Simulation summary

r2SCAN with spin–orbit coupling run on BiScS₃ (space group P2₁/m) (remark: The undoped crystal's own electrons and holes change the coefficient by 10 μV/K or more up to 10¹⁸ per cm³ at 900 K, and the second set's often at heavier doping and lower temperature too. Those values hang on the gap, and on giving electrons and holes the same relaxation time. r2SCAN usually makes a gap too narrow. HSE06 gives these bands a gap of 1.39 eV) finished: intrinsic Seebeck coefficient at 600 K with DOS scattering = 147 μV K⁻¹, intrinsic Seebeck coefficient at 900 K with DOS scattering = 37 μV K⁻¹
r2SCAN with spin–orbit coupling run on Hf₂ZrNiPd₃As₄ (space group Pm) (remark: The undoped crystal's own electrons and holes change the coefficient by 10 μV/K or more up to 10²⁰ per cm³ at 300 K, up to 10²¹ at 600 K and up to 10²¹ at 900 K, and the second set's often at heavier doping and lower temperature too. Those values, of which some even have their sign reversed, hang on the overlap, and on giving electrons and holes the same relaxation time. r2SCAN can close a real gap. HSE06 gives these bands no gap) finished: intrinsic Seebeck coefficient at 300 K with DOS scattering = 5 μV K⁻¹, intrinsic Seebeck coefficient at 600 K with DOS scattering = 4 μV K⁻¹, intrinsic Seebeck coefficient at 900 K with DOS scattering = 7 μV K⁻¹
HSE06 with spin–orbit coupling run on SrCd₂Sb₂ (space group P3̄m1) finished: intrinsic Seebeck coefficient at 300 K with DOS scattering = 109 μV K⁻¹, intrinsic Seebeck coefficient at 600 K with DOS scattering = -117 μV K⁻¹, intrinsic Seebeck coefficient at 900 K with DOS scattering = -142 μV K⁻¹
HSE06 with spin–orbit coupling run on molybdenum trioxide (space group P4/nmm) finished: intrinsic Seebeck coefficient at 600 K with DOS scattering = -717 μV K⁻¹, intrinsic Seebeck coefficient at 900 K with DOS scattering = -499 μV K⁻¹
HSE06 with spin–orbit coupling run on Ba₄Hf₃S₁₀ (space group I4/mmm) finished: intrinsic Seebeck coefficient at 900 K with DOS scattering = -820 μV K⁻¹
HSE06 with spin–orbit coupling run on Tl₂PbZrSe₄ (space group C2/c) finished: intrinsic Seebeck coefficient at 600 K with DOS scattering = 160 μV K⁻¹, intrinsic Seebeck coefficient at 900 K with DOS scattering = 151 μV K⁻¹
HSE06 with spin–orbit coupling run on barium monosilicide (space group Cmcm) finished: intrinsic Seebeck coefficient at 300 K with DOS scattering = 32 μV K⁻¹, intrinsic Seebeck coefficient at 600 K with DOS scattering = 48 μV K⁻¹, intrinsic Seebeck coefficient at 900 K with DOS scattering = 49 μV K⁻¹
r2SCAN with spin–orbit coupling run on ordered GeTe₀.₇₅Se₀.₂₅ (space group R3m) (remark: The undoped crystal's own electrons and holes change the coefficient by 10 μV/K or more up to 10¹⁹ per cm³ at 600 K and up to 10²⁰ at 900 K, and the second set's often at heavier doping and lower temperature too. Those values hang on the gap, and on giving electrons and holes the same relaxation time. r2SCAN usually makes a gap too narrow. HSE06 gives these bands a gap of 0.42 eV) finished: intrinsic Seebeck coefficient at 300 K with DOS scattering = -109 μV K⁻¹, intrinsic Seebeck coefficient at 600 K with DOS scattering = -95 μV K⁻¹, intrinsic Seebeck coefficient at 900 K with DOS scattering = -64 μV K⁻¹
HSE06 with spin–orbit coupling run on Cu₄SnP₁₀ (space group R3m) finished: intrinsic Seebeck coefficient at 600 K with DOS scattering = -797 μV K⁻¹, intrinsic Seebeck coefficient at 900 K with DOS scattering = -556 μV K⁻¹
r2SCAN with spin–orbit coupling run on BaAg₂SiTe₃S (space group Cm) (remark: The undoped crystal's own electrons and holes change the coefficient by 10 μV/K or more up to 10¹⁸ per cm³ at 900 K, and the second set's often at heavier doping and lower temperature too. Those values hang on the gap, and on giving electrons and holes the same relaxation time. r2SCAN usually makes a gap too narrow. HSE06 gives these bands a gap of 1.28 eV) finished: intrinsic Seebeck coefficient at 600 K with DOS scattering = 111 μV K⁻¹, intrinsic Seebeck coefficient at 900 K with DOS scattering = 78 μV K⁻¹
r2SCAN with spin–orbit coupling run on SrBiS2F (space group P4/nmm) (remark: The undoped crystal's own electrons and holes change the coefficient by 10 μV/K or more up to 10¹⁸ per cm³ at 600 K and up to 10¹⁹ at 900 K, and the second set's often at heavier doping and lower temperature too. Those values, of which some even have their sign reversed, hang on the gap, and on giving electrons and holes the same relaxation time. r2SCAN usually makes a gap too narrow. HSE06 gives these bands a gap of 0.70 eV) finished: intrinsic Seebeck coefficient at 300 K with DOS scattering = -427 μV K⁻¹, intrinsic Seebeck coefficient at 600 K with DOS scattering = -252 μV K⁻¹, intrinsic Seebeck coefficient at 900 K with DOS scattering = -199 μV K⁻¹
r2SCAN with spin–orbit coupling run on CuAu-ordered CuInS2 (space group P-4m2) (remark: The undoped crystal's own electrons and holes change the coefficient by 10 μV/K or more up to 10¹⁹ per cm³ at 600 K and up to 10²⁰ at 900 K, and the second set's often at heavier doping and lower temperature too. Those values, of which some even have their sign reversed, hang on the gap, and on giving electrons and holes the same relaxation time. r2SCAN usually makes a gap too narrow. HSE06 gives these bands a gap of 1.12 eV) finished: intrinsic Seebeck coefficient at 300 K with DOS scattering = -461 μV K⁻¹, intrinsic Seebeck coefficient at 600 K with DOS scattering = -210 μV K⁻¹, intrinsic Seebeck coefficient at 900 K with DOS scattering = -136 μV K⁻¹